PBE0-D3(BJ)/SMD//B3LYP-D4 with 12 explicit outer waters gives the reduction half-reaction of [Cu(C6H5O)(H2O)5]⁺ in aqueous solution, [Cu(C6H5O)(H2O)5]⁺ + e⁻ → [Cu(C6H5O)(H2O)2] + 3 H2O (ligand, in any protonation state: phenolate) (remark: the method's mean absolute error on like measurements is 0.19 V) a standard electrode potential vs SHE of 0.27 V.

ωB97M-V/C-PCM//B3LYP-D4 with no outer waters predicts that the 2-electron reduction of aqueous [TeO2F3(OH)]²⁻, with uptake of 2 H⁺, to [TeOF3(OH)]²⁻ and H2O (remark: the same calculation in ωB97M-V/SMD missed its lab check) has a standard electrode potential vs SHE of 1.04 V.

LC-ωPBE-D3(BJ)/SMD//B3LYP-D4 with no outer waters and a literature proton hydration energy gives the [TiOCl2(H2O)3]/[TiCl2(OH)2(H2O)2]⁻ redox pair in water (remark: the same calculation in ωB97M-V/SMD missed its lab check; the method's mean absolute error on like measurements is 0.44 V; a structure keeps a stray imaginary mode) a standard electrode potential vs SHE of -0.27 V.

r²SCAN-D4/SMD//B3LYP-D4 with no outer waters and a literature proton hydration energy predicts that the aqueous half-reaction [Fe(CN)2(H2O)4]⁺ + e⁻ ⇌ [Fe(CN)2(H2O)4] (ligand, in any protonation state: cyanide) (remark: the same calculation in ωB97M-V/SMD missed its lab check; the method's mean absolute error on like measurements is 0.26 V) has a standard electrode potential vs SHE of 0.67 V.

r²SCAN-D4/SMD//B3LYP-D4 with no outer waters and a literature proton hydration energy predicts that the aqueous half-reaction [As(C2O4)(OH)4]⁻ + 2 e⁻ ⇌ [AsO2(C2O4)]³⁻ + 2 H2O (ligand, in any protonation state: oxalate) (remark: the same calculation in ωB97M-V/SMD missed its lab check; the method's mean absolute error on like measurements is 0.26 V) has a standard electrode potential vs SHE of -0.54 V.

r²SCAN-D4/SMD//B3LYP-D4 with 12 explicit outer waters predicts that the aqueous ([Sn(HPO4)(OH)3(H2O)2]⁻ + 2 H⁺)/([Sn(HPO4)(OH)(H2O)]⁻ + 3 H2O) half-cell (n = 2) (ligand, in any protonation state: phosphate) (remark: the method's mean absolute error on like measurements is 0.30 V) has a standard electrode potential vs SHE of 0.00 V.